First-principles data

α-Al$_2$O$_3$ in R-3c, no. 167, gold atom occupying an aluminum lattice site (Au$_\text{Al}$), charge 0, spin 1, about C3 symmetry, nucleus: O with 3 Al at 1.84 to 2.00 Å and 1 Au at 2.16 Å, 2.16 Å from the atom with the most spin, mean of 3 alike by r²SCAN on HSE06 geometries -> e²qQ/h for ¹⁷O 2.70 MHz, site spin magnetisation (Voronoi-cell integration) 0.169 electrons
m-HfO$_2$, tin–sulfur complex (Sn$_\text{Hf}$–S$_\text{O}$), charge -1, spin 1/2, on the O site with 3 Hf at a mean 2.08 Å, about C1 symmetry, nucleus: O with 3 Hf at 2.07 to 2.12 Å, 5.01 Å from the atom with the most spin by DD-PBE0 on HSE06 geometries (remark: this charge is never the stable one; the sign means little, as η is near 1) -> e²qQ/h for ¹⁷O 1.29 MHz